DFT results

According to r2SCAN+rVV10, Pd2 Sr1 Zn2 (space group #139) has a K_0 of 83 GPa.

According to r²SCAN, Hf2ZnB2 (space group Cmmm) has a K_0 of 172 GPa.

According to r²SCAN, BaRu6O12 (space group P4/n) has a K_0 of 151 GPa.

According to r²SCAN, Sc2PdAl (space group P4/mmm) has a K_0 of 98 GPa.